Within rev-vdW-DF2, B at a subsurface interstitial site of Al-terminated θ-CuAl2(001) (1.4 boron atoms per nm², in the most stable of the sites lying 2.15 to 4.3 Å under the surface) (remark: this method missed its lab check on pure metals) is found to have a B absorption energy E_abs referenced to gas-phase BH3 − 3/2 H2 (negative values are exothermic) of 0.04 eV and an energy with respect to surface-adsorbed B of 0.19 eV.
Within RPBE on rescaled rev-vdW-DF2 geometries, subsurface interstitial B under the Si-terminated C54-TiSi2(111) surface (axes a < b < c, 1.5 B atoms/nm², most stable site up to 2.15 Å deep) (remark: the same calculation in rev-vdW-DF2 missed its lab check on pure metals; the clean surface is partly reconstructed) is found to have a B absorption energy E_abs referenced to gas-phase BH3 − 3/2 H2 (negative values are exothermic) of -0.30 eV and an energy with respect to surface-adsorbed B of 0.19 eV.